Compound  Symmetry  Functional  E_form [eV per atom]
Ag2 Ba1 Ge1 Te4  I-42m  DFT (r2SCAN)  -0.61
In6 La1 Ni4  I-42m  DFT (r2SCAN)  -0.35
Bi2 S1 Sb1 Te2  P-3m1  r²SCAN+rVV10  -0.28
Cu1 Ra1  P6_3/mmc  r²SCAN+rVV10  0.05
Er3 Ga1 S6  Cmc2_1  DFT (r2SCAN)  -2.01
Sc1 Se2 Y1  R3m  r²SCANh  -1.93
Hf1 N32 Sr32 V7  P1  DFT (r2SCAN)  -1.11
Zr3FeN  Cmcm  DFT (r2SCAN)  -0.84
Er2 Ge5 Ru3  Ibam  DFT (r2SCAN)  -0.67
Dy2 Se1 Sn1  I4_1/amd  DFT (r2SCAN)  -1.47
Au1 Eu1 In2  Cmcm  DFT (r2SCAN)  -0.65
Ca8 O32 Sr23 Y1  P4/mmm  r²SCAN0  -2.98
yttrium molybdate  Pba2  DFT (r2SCAN)  -2.72
As1 Sb3 Te6  R3m  r²SCAN+rVV10  -0.09
Ca1 In1 Rh1  Pnma  DFT (r2SCAN)  -0.61
Mo16 O64 Si1 Zr7  C2/m  rev-vdW-DF2  -2.43